Simulation summary

Task: estimate the r2SCAN meta-GGA result for a neutral Si vacancy (3-fold site) in Sc₃Cu₄Si₄ [C2/m] (periodic cell with 33 atoms).
Answer: mean density of states in a window of roughly ±0.4 eV centred on E_F 0.335 states/eV per atom

Q: What does HSEsol give for CaCuBi₂ [P4/nmm] (remark: doubtful)?
A: The mean density of states in a window of roughly ±0.4 eV centred on E_F is 0.364 states/eV per atom.

Q: What does DFT-LDA give for a Cd dopant on a Bi site in Ca₅Bi₃ [P6₃/mcm] (1 of 12 replaced)?
A: The mean density of states in a window of roughly ±0.4 eV centred on E_F is 0.387 states/eV per atom.

Q: What does r2SCAN meta-GGA give for a Hf dopant on a Sc site in CaScSn₆ [P4/mmm] (1 of 4 replaced)?
A: The mean density of states in a window of roughly ±0.4 eV centred on E_F is 0.438 states/eV per atom.

Q: What does r2SCAN meta-GGA give for a Ti dopant on a Sn site in Cu₂SnTe₃ [Cm] (1 of 5 replaced)?
A: The mean density of states in a window of roughly ±0.4 eV centred on E_F is 0.270 states/eV per atom, the spin polarisation near the Fermi level is 11.60 %, the M_tot per cell is 0.788 μB and the highest spin moment of any atom is 0.698 μB.

Task: estimate the HSE06 hybrid DFT result for a Ga dopant on an Al site in NbMnIrAl [F4̄3m] (25% Ga substitution) (remark: doubtful: the average over energy may be far from the value at the Fermi level itself, and can even change the other way).
Answer: mean density of states in a window of roughly ±0.4 eV centred on E_F 0.015 states/eV per atom

Task: estimate the DFT (PBEsol) result for a neutral Ga vacancy (4-fold site) in Sr2Zn4Ga3Ge [C222] (30-atom cell).
Answer: mean density of states in a window of roughly ±0.4 eV centred on E_F 0.349 states/eV per atom

Q: What does HSE06 hybrid DFT give for a neutral Sc-on-Al antisite defect in Sc₆Al₂CN [Fm3̄m] (periodic cell with 40 atoms)?
A: The mean density of states in a window of roughly ±0.4 eV centred on E_F is 0.338 states/eV per atom.